First-principles data

Task: estimate the SevenNet-l3i5+D3(BJ) (machine-learned potential) result for Sn4S6TeSe (P1).
Answer: VRH shear modulus G 11.51 GPa, Young's modulus E in the Hill approximation 30.11 GPa, maximum zone-centre vibrational frequency of the computational cell 306.3 cm⁻¹ and Hill-averaged Poisson ratio 0.308

Task: estimate the MACE-MPA-0 (machine-learned potential) result for BaCdSe2 (#194).
Answer: VRH shear modulus G 9.67 GPa, Young's modulus E in the Hill approximation 27.01 GPa, elastic stiffness coefficient c11 55.73 GPa, elastic stiffness coefficient c12 46.65 GPa, elastic stiffness coefficient c13 28.84 GPa and elastic stiffness coefficient c33 73.34 GPa

Q: What does SevenNet-0 (machine-learned potential) give for Ba2ZnAgN (#123)?
A: The VRH shear modulus G is 17.71 GPa, the Young's modulus E in the Hill approximation is 46.36 GPa, the elastic stiffness coefficient c11 is 60.98 GPa, the elastic stiffness coefficient c12 is 19.88 GPa, the elastic stiffness coefficient c13 is 30.15 GPa and the elastic stiffness coefficient c33 is 92.83 GPa.

Task: estimate the MACE-MPA-0 (machine-learned potential) result for Zr2NiAl8 (#123).
Answer: VRH shear modulus G 75.24 GPa, Young's modulus E in the Hill approximation 185.5 GPa, elastic stiffness coefficient c11 205.1 GPa, elastic stiffness coefficient c12 63.28 GPa, elastic stiffness coefficient c13 74.55 GPa and elastic stiffness coefficient c33 205.9 GPa

Q: What does SevenNet-0 (machine-learned potential) give for VRu3B (#221)?
A: The VRH shear modulus G is 76.22 GPa, the Young's modulus E in the Hill approximation is 204.6 GPa, the elastic stiffness coefficient c11 is 423.2 GPa, the elastic stiffness coefficient c12 is 112.2 GPa, the elastic stiffness coefficient c44 is 45.21 GPa and the Hill-averaged Poisson ratio is 0.342.

Q: What does Stillinger-Weber (force field) give for Cd6Se4TeS (Cm)?
A: The VRH shear modulus G is 29.83 GPa, the Young's modulus E in the Hill approximation is 75.22 GPa, the Hill-averaged Poisson ratio is 0.261, the aggregate compressional wave velocity V_P is 4.038 km s⁻¹, the transverse elastic wave velocity in the polycrystal is 2.297 km s⁻¹ and the Θ_D (elastic) is 249.9 K.

Task: estimate the PET-OMAD-S (machine-learned potential) result for Ta2Nb2CN (Pm).
Answer: VRH shear modulus G 86.78 GPa, Young's modulus E in the Hill approximation 230.9 GPa, Hill-averaged Poisson ratio 0.330, aggregate compressional wave velocity V_P 5.390 km s⁻¹, transverse elastic wave velocity in the polycrystal 2.713 km s⁻¹ and Θ_D (elastic) 380.7 K

Q: What does DFT-PBEsol give for Li2ScO2F (#164)?
A: The VRH shear modulus G is 60.45 GPa, the Young's modulus E in the Hill approximation is 150.4 GPa, the elastic stiffness coefficient c11 is 252.1 GPa, the elastic stiffness coefficient c12 is 67.87 GPa and the elastic stiffness coefficient c13 is 33.93 GPa.

Task: estimate the DFT-PBEsol result for Sr2AgAs (#166).
Answer: VRH shear modulus G 15.22 GPa, Young's modulus E in the Hill approximation 38.48 GPa, elastic stiffness coefficient c11 56.78 GPa, elastic stiffness coefficient c12 17.57 GPa and elastic stiffness coefficient c13 21.17 GPa

Task: estimate the SevenNet-l3i5 (machine-learned potential) result for La2SeSHF (#156) (1 + 1 superlattice).
Answer: VRH shear modulus G 37.39 GPa, Young's modulus E in the Hill approximation 96.32 GPa, maximum zone-centre vibrational frequency of the computational cell 919.7 cm⁻¹, Hill-averaged Poisson ratio 0.288, aggregate compressional wave velocity V_P 4.693 km s⁻¹ and transverse elastic wave velocity in the polycrystal 2.560 km s⁻¹

Task: estimate the SevenNet-0 (machine-learned potential) result for Hf3C2F (#164).
Answer: VRH shear modulus G 90.23 GPa, Young's modulus E in the Hill approximation 237.9 GPa, elastic stiffness coefficient c11 324.4 GPa, elastic stiffness coefficient c12 151.2 GPa, elastic stiffness coefficient c13 159.3 GPa and elastic stiffness coefficient c33 378.6 GPa

Q: What does DFT-PBEsol give for Mg3CdO4 (#187)?
A: The VRH shear modulus G is 41.87 GPa, the Young's modulus E in the Hill approximation is 113.0 GPa, the elastic stiffness coefficient c11 is 165.3 GPa, the elastic stiffness coefficient c12 is 127.4 GPa and the elastic stiffness coefficient c13 is 82.87 GPa.

Task: estimate the PET-MAD-S 1.6 (machine-learned potential) result for RbLiCdF6 (P312).
Answer: VRH shear modulus G 11.40 GPa, Young's modulus E in the Hill approximation 29.69 GPa, elastic stiffness coefficient c11 41.88 GPa, elastic stiffness coefficient c12 19.95 GPa, elastic stiffness coefficient c13 15.54 GPa and elastic stiffness coefficient c33 39.77 GPa

Q: What does MACE-MPA-0 (machine-learned potential) give for YAgAs (#194)?
A: The VRH shear modulus G is 20.93 GPa, the Young's modulus E in the Hill approximation is 57.85 GPa, the Hill-averaged Poisson ratio is 0.382, the aggregate compressional wave velocity V_P is 3.961 km s⁻¹, the transverse elastic wave velocity in the polycrystal is 1.732 km s⁻¹ and the Θ_D (elastic) is 209.3 K.

Q: What does Hartree-Fock give for Sr2Ti2SnO8 (#12) (remark: doubtful: the cell is unstable against strain in DFT)?
A: The VRH shear modulus G is 58.70 GPa, the Young's modulus E in the Hill approximation is 154.2 GPa, the Hill-averaged Poisson ratio is 0.313, the aggregate compressional wave velocity V_P is 6.780 km s⁻¹, the transverse elastic wave velocity in the polycrystal is 3.534 km s⁻¹ and the Θ_D (elastic) is 487.7 K.

Q: What does DFT-PBEsol give for Rb2YbCl4 (#139)?
A: The VRH shear modulus G is 9.87 GPa, the Young's modulus E in the Hill approximation is 25.54 GPa, the elastic stiffness coefficient c11 is 50.90 GPa, the elastic stiffness coefficient c12 is 3.96 GPa and the elastic stiffness coefficient c13 is 8.93 GPa.

Task: estimate the PET-OMat-S (machine-learned potential) result for In6NP5 (Pmm2).
Answer: VRH shear modulus G 32.53 GPa, Young's modulus E in the Hill approximation 83.35 GPa, Hill-averaged Poisson ratio 0.281, empirical Vickers hardness estimate 4.913 GPa, aggregate compressional wave velocity V_P 4.689 km s⁻¹ and transverse elastic wave velocity in the polycrystal 2.588 km s⁻¹

Task: estimate the PET-OMAD-S (machine-learned potential) result for palladium diantimonide (#58).
Answer: VRH shear modulus G 26.57 GPa, Young's modulus E in the Hill approximation 72.49 GPa, Hill-averaged Poisson ratio 0.364, aggregate compressional wave velocity V_P 3.877 km s⁻¹, transverse elastic wave velocity in the polycrystal 1.791 km s⁻¹ and Θ_D (elastic) 210.0 K

Task: estimate the DFT (r2SCAN) result for Be4CdS5 (#119).
Answer: VRH shear modulus G 48.75 GPa, Young's modulus E in the Hill approximation 123.7 GPa, elastic stiffness coefficient c11 165.5 GPa, elastic stiffness coefficient c12 30.38 GPa and elastic stiffness coefficient c13 65.01 GPa

Q: What does DFT-PBEsol give for Cs2MoF5 (#123) (remark: not the ground state)?
A: The VRH shear modulus G is 11.67 GPa, the Young's modulus E in the Hill approximation is 29.90 GPa, the elastic stiffness coefficient c11 is 30.61 GPa, the elastic stiffness coefficient c12 is 8.13 GPa, the elastic stiffness coefficient c13 is 11.75 GPa and the elastic stiffness coefficient c33 is 116.8 GPa.

Task: estimate the PET-OMat-S+D3(BJ) (machine-learned potential) result for Ba2I3Br (#115).
Answer: VRH shear modulus G 6.82 GPa, Young's modulus E in the Hill approximation 18.56 GPa, maximum zone-centre vibrational frequency of the computational cell 100.3 cm⁻¹, energy of mixing ΔE_mix (reference states: BaI2 and BaBr2, both in space group Fm-3m) 16.46 meV per atom, Hill-averaged Poisson ratio 0.361 and aggregate compressional wave velocity V_P 2.625 km s⁻¹

Task: estimate the SevenNet-l3i5 (machine-learned potential) result for Cs2ZnCl2F3 (#65).
Answer: VRH shear modulus G 9.39 GPa, Young's modulus E in the Hill approximation 24.56 GPa, maximum zone-centre vibrational frequency of the computational cell 451.0 cm⁻¹, Hill-averaged Poisson ratio 0.307, aggregate compressional wave velocity V_P 2.948 km s⁻¹ and transverse elastic wave velocity in the polycrystal 1.556 km s⁻¹

Task: estimate the MACE-MPA-0+D3(BJ) (machine-learned potential) result for SrCa2Se3 (#164).
Answer: VRH shear modulus G 33.52 GPa, Young's modulus E in the Hill approximation 82.88 GPa, elastic stiffness coefficient c11 94.34 GPa, elastic stiffness coefficient c12 27.92 GPa, elastic stiffness coefficient c13 34.88 GPa and elastic stiffness coefficient c33 87.37 GPa

Task: estimate the DFT-PBEsol result for Mg2SeTe (#123).
Answer: VRH shear modulus G 37.26 GPa, Young's modulus E in the Hill approximation 91.65 GPa, ΔE (vs. P3m1 phase) 7.86 meV per atom, Hill-averaged Poisson ratio 0.230 and aggregate compressional wave velocity V_P 4.815 km s⁻¹

Q: What does PET-OMAD-S (machine-learned potential) give for Ca2PbTe3 (#164)?
A: The VRH shear modulus G is 22.48 GPa, the Young's modulus E in the Hill approximation is 55.98 GPa, the elastic stiffness coefficient c11 is 64.39 GPa, the elastic stiffness coefficient c12 is 17.85 GPa, the elastic stiffness coefficient c13 is 27.03 GPa and the elastic stiffness coefficient c33 is 56.45 GPa.

Q: What does PET-OMat-S (machine-learned potential) give for Mn2AlSi (#123)?
A: The VRH shear modulus G is 76.79 GPa, the Young's modulus E in the Hill approximation is 199.6 GPa, the elastic stiffness coefficient c11 is 220.3 GPa, the elastic stiffness coefficient c12 is 148.2 GPa, the elastic stiffness coefficient c13 is 124.9 GPa and the elastic stiffness coefficient c33 is 256.9 GPa.

Q: What does PET-MAD-S 1.6 (machine-learned potential) give for Cs5H3F2 (C2/m)?
A: The VRH shear modulus G is 8.84 GPa, the Young's modulus E in the Hill approximation is 21.88 GPa, the Hill-averaged Poisson ratio is 0.238, the aggregate compressional wave velocity V_P is 2.554 km s⁻¹, the transverse elastic wave velocity in the polycrystal is 1.497 km s⁻¹ and the Θ_D (elastic) is 159.6 K.

Q: What does DFT-PBEsol give for InGa6As7 (R3m)?
A: The VRH shear modulus G is 39.20 GPa, the Young's modulus E in the Hill approximation is 98.17 GPa, the elastic stiffness coefficient c11 is 124.1 GPa, the elastic stiffness coefficient c12 is 39.81 GPa, the elastic stiffness coefficient c13 is 32.67 GPa and the elastic stiffness coefficient c33 is 136.0 GPa.

Task: estimate the DFT-PBEsol result for Hf3SnS8 (#3).
Answer: VRH shear modulus G 37.79 GPa, Young's modulus E in the Hill approximation 97.64 GPa, maximum zone-centre vibrational frequency of the computational cell 387.5 cm⁻¹, energy of mixing ΔE_mix (reference states: SnS2 and HfS2, both in space group Pbcn) 5.215 meV per atom, Hill-averaged Poisson ratio 0.292 and aggregate compressional wave velocity V_P 4.687 km s⁻¹

Task: estimate the SevenNet-0 (machine-learned potential) result for LaSc3S4 (#221).
Answer: VRH shear modulus G 30.63 GPa, Young's modulus E in the Hill approximation 83.04 GPa, maximum zone-centre vibrational frequency of the computational cell 316.7 cm⁻¹, energy of mixing ΔE_mix (reference states: ScS and LaS, both in space group Fm-3m) 109.4 meV per atom, Hill-averaged Poisson ratio 0.356 and aggregate compressional wave velocity V_P 5.742 km s⁻¹

Task: estimate the PET-MAD-S 1.6 (machine-learned potential) result for CaZnF5 (C2/c).
Answer: VRH shear modulus G 28.43 GPa, Young's modulus E in the Hill approximation 75.47 GPa, Hill-averaged Poisson ratio 0.327, aggregate compressional wave velocity V_P 5.751 km s⁻¹, transverse elastic wave velocity in the polycrystal 2.914 km s⁻¹ and Θ_D (elastic) 401.6 K

Task: estimate the N12 result for CuAu3I4 (#215).
Answer: VRH shear modulus G 8.41 GPa, Young's modulus E in the Hill approximation 23.50 GPa, maximum zone-centre vibrational frequency of the computational cell 118.8 cm⁻¹, energy of mixing ΔE_mix (reference states: CuI and AuI, both in space group F-43m) 5.478 meV per atom, Hill-averaged Poisson ratio 0.397 and aggregate compressional wave velocity V_P 2.546 km s⁻¹